First-principles data

According to DFT (r2SCAN), an Ir substitutional on Ta in orthorhombic Ta<sub>3</sub>N<sub>5</sub> in Cmcm (8f position, CN = 6 (N), average neighbour distance 2.09 Å) (remark: this charge state isn't settled) has a distance from the Ir atom to its nearest neighbour, N (charge +1) of 1.80 Å and a displacement of the Ir atom from the lattice site (charge +1) of 0.10 Å. According to DFT (r2SCAN), an Ir substitutional on Sc in monoclinic ordered Sc<sub>0.125</sub>Al<sub>0.875</sub>N in Cm (atomically ordered alloy) has a distance from the Ir atom to its nearest neighbour, N (charge +3) of 1.88 Å, a displacement of the Ir atom from the lattice site (charge +3) of 0.08 Å, a distance from the Ir atom to its nearest neighbour, N (charge +2) of 1.92 Å, a displacement of the Ir atom from the lattice site (charge +2) of 0.12 Å, a distance from the Ir atom to its nearest neighbour, N (charge -1) of 2.08 Å and a displacement of the Ir atom from the lattice site (charge -1) of 0.27 Å.